DFT results

We ran MACE-MPA-0 (machine-learned potential) on Sc3Ru2Pt in P4/mmm and found that its formation enthalpy is -0.84 eV/atom.
We ran DFT-PBEsol on a neutral missing indium atom (v_{In}) in NaInGe in F-43m, cubic (24-atom supercell) and found that its N(E) within ~0.4 eV of EF is 0.275 states/eV per atom.